## LiCu3ZnSi2S7 (Cc)
DFT (r2SCAN) results
volume: 18.1 Å³/atom

## nickel aluminum selenide NiAl2Se (R-3m)
DFT (r2SCAN) results
formation energy: -0.60 eV/atom